Simulation summary

Task: estimate the RPBE//r2SCAN+rVV10 result for the reaction H(surface) + 1/2 F2(g) → F(surface) + 1/2 H2(g) on Ge(111) with one H on every top Ge atom after H→F exchange of 4.8 per nm² (1.25 nm² cell) (remark: r2SCAN+rVV10 missed its lab check on metals).
Answer: integral reaction energy at this coverage, averaged from zero coverage -2.95 eV

Q: What does HSE06//r2SCAN+rVV10 give for the reaction H(g) → H(surface) on H/β-Si3N4(10-10) (3.0 adatoms per nm² on the initially bare surface) (1.32 nm² cell) (remark: not checked against measurements; a rebuilt layer, which a real surface needn't reach)?
A: The integral reaction energy at this coverage, averaged from zero coverage is -3.97 eV.

Task: estimate the HSE06//r2SCAN+rVV10 result for the reaction O(g) → O(surface) on initially bare 4H-SiC(11-20) after adsorption of 3.7 O per nm² (1.07 nm² cell) (remark: r2SCAN+rVV10 missed its lab check on metals; a lower structure may exist; a rebuilt layer, which a real surface needn't reach).
Answer: integral reaction energy at this coverage, averaged from zero coverage -6.62 eV

Task: estimate the rev-vdW-DF2//r2SCAN+rVV10 result for the reaction HF(g) → F(surface) + 1/2 H2(g) on Ru(10-10) surface carrying 13.1 adsorbed fluorine atoms per nm², with no termination before adsorption (0.92 nm² cell) (remark: r2SCAN+rVV10 missed its lab check; r2SCAN+rVV10's magnetism here may be an artefact).
Answer: integral reaction energy at this coverage, averaged from zero coverage -0.28 eV